Calculated properties

Br atom loss from gaseous TaClBr₂ to form TaClBr
functional: PBE0-D3(BJ)//ωB97X-D3(BJ)
remark: not checked against measurements; a ground state's spin is unsure
bond dissociation energy at 0 K: 4.07 eV

the gas-phase dissociation TiCp2 → TiCp + Cp
functional: r²SCAN-D4//ωB97X-D3(BJ)
remark: not checked against measurements; a ground state's spin is unsure
bond dissociation energy at 0 K: 4.68 eV

I atom loss from gaseous SiHCl₂I to form SiHCl₂
functional: CCSD(T)//ωB97X-D3(BJ)
remark: not checked against measurements
bond dissociation energy at 0 K: 3.11 eV

Cl atom loss from gaseous GeCl(NH₂)₂ to form Ge(NH₂)₂
functional: r²SCAN-D4//ωB97X-D3(BJ)
remark: not checked against measurements
bond dissociation energy at 0 K: 2.22 eV

gas-phase dissociation GeCl2(py) → GeCl2 + pyridine, py: pyridine
functional: r²SCAN-D4//ωB97X-D3(BJ)
remark: not checked against measurements
bond dissociation energy at 0 K: 1.03 eV

I atom loss from gaseous WO₂I₂ to form WO₂I
functional: ωB97M-V//ωB97X-D3(BJ)
remark: not checked against measurements
bond dissociation energy at 0 K: 3.06 eV

gas-phase dissociation iPr-fmd → (CH3)2CHNCHNC(CH3)2 + H, parent molecule: the neutral radical of the N,N'-diisopropylformamidinato ligand
functional: ωB97M-V//ωB97X-D3(BJ)
remark: not checked against measurements
bond dissociation energy at 0 K: 1.42 eV

I atom loss from gaseous InH₂I to form InH₂
functional: PBE0-D3(BJ)//ωB97X-D3(BJ)
remark: not checked against measurements
bond dissociation energy at 0 K: 3.06 eV

Cl atom loss from gaseous WCl₂(OH) to form WCl(OH)
functional: PBE0-D3(BJ)//ωB97X-D3(BJ)
remark: not checked against measurements; a ground state's spin is unsure
bond dissociation energy at 0 K: 4.52 eV

the gas-phase dissociation SiH4 → SiH3 + H
functional: ωB97M-V//ωB97X-D3(BJ)
remark: not checked against measurements
bond dissociation energy at 0 K: 3.92 eV

B–NH₂ bond cleavage in gas-phase B(NH₂)
functional: CCSD(T)//ωB97X-D3(BJ)
remark: not checked against measurements
bond dissociation energy at 0 K: 5.50 eV

the gas-phase dissociation BCl(NMe3) → BCl + NMe3
functional: r²SCAN-D4//ωB97X-D3(BJ)
remark: not checked against measurements
bond dissociation energy at 0 K: 0.63 eV

gas-phase dissociation SnH3(vinyl) → SnH3 + C2H3
functional: r²SCAN-D4//ωB97X-D3(BJ)
remark: not checked against measurements
bond dissociation energy at 0 K: 2.94 eV

gas-phase dissociation InMe2(hfac) → InMe2 + hfac, hfac: hexafluoroacetylacetonato
functional: B2GP-PLYP-D3(BJ)//ωB97X-D3(BJ)
remark: not checked against measurements
bond dissociation energy at 0 K: 4.64 eV

F atom loss from gaseous SnFI₂ to form SnI₂
functional: B2GP-PLYP-D3(BJ)//ωB97X-D3(BJ)
remark: not checked against measurements
bond dissociation energy at 0 K: 3.06 eV

the gas-phase dissociation AlMe2(OSiH3) → AlMe(OSiH3) + CH3
functional: r²SCAN-D4//ωB97X-D3(BJ)
remark: not checked against measurements
bond dissociation energy at 0 K: 3.25 eV